Simulation summary

Sr$_2$CuAl (space group R3m) by PBEsol (remark: without LO-TO splitting) → highest phonon wavenumber at q = 0 (without LO–TO splitting) 255 1/cm
Na$_2$HfI$_6$ (space group R-3) by DD-r²SCANH → calculated smallest direct gap 4.065 eV
SrAuSn (space group P6$_3$/mmc) by WC (remark: doubtful: it relaxed to a cell whose proportions differ from the given one's by over 8%; without LO-TO splitting) → highest phonon wavenumber at q = 0 (without LO–TO splitting) 163 1/cm
Sn$_6$SiO$_8$ (space group F-43m) by r²SCAN (remark: doubtful) → hole conductivity effective mass (directional harmonic mean) 1.477 m_0
ZnHg$_4$Se$_5$ (space group I-4m2) by r²SCAN → softest optical mode frequency at q = 0 (negative if unstable) 11.17 1/cm
ZnAu$_2$Al (space group P4/mmm) by r²SCAN+SOC → density of states within about 0.2 eV of the Fermi energy 0.216 states/eV per atom, mean Fermi velocity ⟨v$_F$⟩ 13.08 10⁵ m/s
Ga$_2$SnS (space group I-42d) by r²SCAN+SOC → ΔE$_f$ -0.29 eV per atom
InAl$_6$N$_7$ (space group R3m) by PET-OMat-S+D3(BJ) (machine-learned potential) → ΔE$_f$ -1.26 eV per atom
Au$_2$SiS$_3$ (space group Cmc2$_1$) by PBEsol (remark: without LO-TO splitting) → highest phonon wavenumber at q = 0 (without LO–TO splitting) 535 1/cm
Sr$_2$HfS$_4$ (space group I4/mmm) by optPBE-vdW (remark: without LO-TO splitting) → highest phonon wavenumber at q = 0 (without LO–TO splitting) 383 1/cm
AgCu$_3$ (space group Pmmm), on the lattice of NiCu3 by r²SCAN → density of states within about 0.2 eV of the Fermi energy 0.264 states/eV per atom, mean Fermi velocity ⟨v$_F$⟩ 10.70 10⁵ m/s
CsMg4P3 (space group P4/mmm) by r²SCAN0 → calculated electronic band gap 2.83 eV
ScLaAl$_2$Si$_2$ (space group P-3m1) by PBEsol → bulk resistivity × MFP, c direction 36.55 10⁻¹⁶ Ω m², ν$_{VRH}$ 0.224, polycrystalline longitudinal sound velocity 6.320 km/s, transverse elastic wave velocity in the polycrystal 3.770 km/s, Debye temperature from elastic constants 459.7 K
In$_5$PAsSb$_3$ (space group Imm2) by LDA (remark: doubtful: it includes the strain energy of another functional's geometry) → ΔE$_f$ -0.12 eV per atom
TaIrRhIn (space group I-4m2), on the lattice of ZrIrRhIn by PBEsol → bulk resistivity × MFP, c direction 11.95 10⁻¹⁶ Ω m²
Sr$_3$Y$_2$Ag$_2$O$_5$Se$_2$ (space group I4/mmm) by PBEsol (remark: without LO-TO splitting) → highest phonon wavenumber at q = 0 (without LO–TO splitting) 671 1/cm
Zr2Al (space group P63/mmc), on the lattice of Ti2Al by LDA → density of states within about 0.2 eV of the Fermi energy 0.757 states/eV per atom
Ru3Sb2 (space group P-3m1) by HSE06 → C$_{33}$ 253.7 GPa, C$_{44}$ 72.90 GPa, ν$_{VRH}$ 0.334, polycrystalline longitudinal sound velocity 5.283 km/s, transverse elastic wave velocity in the polycrystal 2.640 km/s, Debye temperature from elastic constants 340.4 K
Ca$_3$Zn$_2$Ga (space group P4/mmm) by PBEsol (remark: without LO-TO splitting) → highest phonon wavenumber at q = 0 (without LO–TO splitting) 178 1/cm
K$_2$RbLaI$_6$ (space group R3) by PBEsol → atomic volume 49.5 Å³/atom
Rb2PdO2 (space group Immm) by PBEsol → softest optical mode frequency at q = 0 (negative if unstable) 64.89 1/cm, average high-frequency dielectric constant 4.638, lattice thermal conductivity at room temperature, averaged over x, y and z 4.926 W/m·K, average lattice thermal conductivity of the isotopically pure crystal at room temperature 4.997 W/m·K, directionally averaged long-wavelength refractive index 2.154
Ti$_2$Cr (space group Cmcm), +2.4% uniaxial strain along [010] by HSE06 (remark: without LO-TO splitting) → highest phonon wavenumber at q = 0 (without LO–TO splitting) 313 1/cm
Li3H2F (space group Immm) by PBEsol → atomic volume 8.0 Å³/atom
KSrP (space group F-43m) by LDA → calculated electronic band gap 1.24 eV